F atom at the [1-210]-axis symmetric tilt grain boundary on the (10-11) plane of hcp Ru, areal solute density 1/0.66 nm⁻² by r2SCAN meta-GGA (remark: only its sign was checked against measurements) → solute-induced change in the work of separation per solute atom in the Rice-Wang model, lowest-energy site on either fracture surface (negative = embrittling) -4.48 eV, ΔW_sep per unit area with the solute on its preferred fracture surface, at the most stable site -1.09 J/m^2
hydroxylated α-Al2O3(0001), with 15.3 bridging OH per nm², Si atom (in C2H6Si; bonded to 2 C, and to 2 O of the surface) of the adsorbed product of the step O-H* + O-SiMe2(NMe2)* → (O)2SiMe2* + HNMe2 (earlier: SiMe2(NMe2)2 binds at O-H and loses NMe2 as HNMe2), coverage 0.73 per nm² by r²SCAN on r²SCAN+rVV10 geometries (remark: the product may have lower forms) → ground-state q_Bader(Si) 3.00 e, q_Bader(Si) with the core hole (hole charge included) 2.52 e, number of electrons gained by the adsorbate on core-hole formation from Bader analysis, which overestimates the charge transfer 0.42
monoclinic InGaZnO4 in P2/m, zinc-silicon pair (Zn_Ga–Si_Ga), Ga and Zn arranged in rows, defect of C1 symmetry in the 0 charge state by PBEsol at r²SCAN's lattice → interatomic distance d_Si–O from the defect Si, averaged over 4 adjacent O atoms 1.674 angstrom
C2* → 2 C* on the Al/Sc-terminated Al3Sc(111) surface by harmonic transition-state theory on rev-vdW-DF2 (remark: this method missed its lab check on barriers; an adsorbed atom has sunk below the surface) → log10 of the reverse rate constant in s⁻¹ at 300 °C, per site at unit coverages -2.7
tetragonal ZrGeSb in P4/nmm, r2SCAN-relaxed structure by r²SCAN+SOC → ballistic conductance per unit area across the (001) plane 0.210 ×10¹⁵ S/m², ballistic conductance per unit area across the (100) plane 0.504 ×10¹⁵ S/m², ballistic conductance per unit area across the (110) plane 0.431 ×10¹⁵ S/m², ballistic conductance per unit area across the (101) plane 0.466 ×10¹⁵ S/m², ballistic conductance per unit area across the (111) plane 0.422 ×10¹⁵ S/m²
ISF in GaAs0.75Sb0.25 (zinc blende, random alloy, (111) fault plane), segregation-free by PBEsol on r²SCAN geometries (remark: the same calculation in r2SCAN missed its lab check) → fault energy γ 45.0 mJ/m²
Ga2O3 (amorphous), H atom (neighbours Ga at 1.77 Å (which has 4 O); nearest O at 1.86 and 2.54 Å) at interstitial H (charge 0; as H on metal; nearest metals Ga at 1.8 Å, Ga at 2.3 Å, Ga at 2.7 Å, Ga at 3.0 Å and Ga at 3.0 Å) by HSE06 on r²SCAN geometries (remark: a learned potential made the glass; this form is never the stable one in HSE06) → spin-up minus spin-down s-electron count in the atomic PAW sphere 0.232 electrons
gas-phase dissociative ionization e⁻ + AlMe(NH3) → AlMe⁺ + NH3 + 2 e⁻ by CCSD(T)//ωB97X-D3(BJ) (remark: not checked against measurements) → thermodynamic threshold energy at 0 K 8.26 eV
hexagonal AlB2 in P6/mmm by rev-vdW-DF2 (remark: not checked against measurements) → ΔGf(200 °C), harmonic approximation -0.054 eV/atom, ΔGf(300 °C), harmonic approximation -0.054 eV/atom, ΔGf(400 °C), harmonic approximation -0.054 eV/atom
gaseous YH, name: yttrium monohydride by ωB97M-V//ωB97X-D3(BJ) → Y(4d) character of the attached electron's orbital at the anion's equilibrium geometry 81 %, fraction of the relaxed anion's excess-electron orbital outside the occupied free-atom shells 19 %, root-mean-square radius of the excess electron's orbital at the optimized anion geometry 1.8 angstrom
clean TiN(100) versus amorphous SiO2 with a surface OH density of 4.1 per nm², initial uptake of MoCl5 after the inhibitor aniline (100 Pa; a full layer wherever it stays), under 10 Pa of precursor by transition-state theory on rev-vdW-DF2//r²SCAN+rVV10 (no better than guessing on published processes) (remark: this method missed its lab check on sticking probabilities; first steps on ideal surfaces, not a film's selectivity; one patch of a glass that a learned potential made; the slab has a lower form; this approach missed its lab check on selectivity; uptake on SiO2 may be too low; uptake on TiN(100) is rough) → decimal log of the ratio of uptake rates on TiN(100) and on SiO2 at 250 °C -9.9
an extra In atom in hydrogenated amorphous silicon carbide (SiC:H) with 42% H, Fermi level at mid-gap by PBEsol on r²SCAN geometries (remark: not checked against measurements; the glass is a bond-switching model; no lower charge was tried) → ground-state charge state 1 e
Si(100)-(2×1):H with one H per dimer atom, reaction Si-H* + MoO2Br2 → Si-Br* + MoHO2Br, cell footprint 1.18 nm², gas pressure set to 10 Pa by transition-state theory on HSE06-D3(BJ)//r²SCAN+rVV10 (remark: r2SCAN+rVV10 missed its lab check on sticking probabilities; with estimated vibrations) → log10(k/s⁻¹) from the adsorbed state at 250 °C 2.8
bare (100) face of TiN, reaction MoO2Cl2 → MoO2Cl2* (between the inhibitors) at a full inhibitor layer of acetylacetone (enol) (bound by Hacac → C5H7O2* + ½ H2; 3.4 per nm²), less one molecule per cell,, lateral cell area: 1.78 nm² by optB88-vdW//r²SCAN+rVV10 (remark: not checked against measurements) → reaction energy from the separated reactants to the adsorbed products -3.86 eV
amorphous In-Ga-Zn oxide (In:Ga:Zn = 1:3:6), O atom (neighbours Ga at 1.84 Å (which has 4 O), Ga at 1.88 Å (4 O), Zn at 1.98 Å (4 O); 3.63 Å from the defect) at an O vacancy (charge 0; the missing O was bonded to 2 Ga and 1 Zn; nearest metals Ga at 1.3 Å, Ga at 1.3 Å, Zn at 3.0 Å, Zn at 3.0 Å and Zn at 3.5 Å), 1 eV broadening, energy scale calibrated to ZnO's measured peak by r²SCAN with a full core hole (remark: not checked against measurements; a learned potential made the glass; includes a lasting rearrangement of the glass) → peak absorption cross section at the oxygen K edge (1st peak out of 3) 1.12 Mb, O K-edge absorption cross section at the 2nd of 3 peaks 1.06 Mb, O K-edge XANES intensity at the top of peak 3 of 3 (as a cross section) 0.47 Mb
Mn at the Ru(0001)/O-terminated α-quartz SiO2(0001) coincidence interface, area per solute 0.82 nm², supercell with 13:4 surface cells, rotation angle 13.9°, in-plane strains in SiO2 of -0.9% and -0.9% by r2SCAN meta-GGA (remark: not checked against measurements; an idealized interface, with no sites tried inside the SiO2; the fracture surfaces are metastable; the bare oxygen-rich face may have a lower form) → free-surface segregation energy of a substitutional solute in ruthenium, segregated to the Ru fracture surface (negative if bound) -0.68 eV